Computed values

Mg₂Au₃Sb (No. 164), keeping the Mg₂Ir₃Sb lattice; optPBE-vdW; calculated energy gap 0.0 eV
Mg₃Y₆Al₂In (No. 71); DFT-LDA; volume 24 Å³ per atom